Simulation summary

1. PtSeO₃ [C2/m]: the study of doping limits (r²SCAN+rVV10, against HSE06's band edges) E_pin(p-type) − E_VBM -0.33 eV, n-type doping limit (E_CBM − EF) 0.89 eV
2. AlOCl [Pmmn]: r²SCAN+rVV10 elastic shear modulus 38 GPa, elastic modulus 93 GPa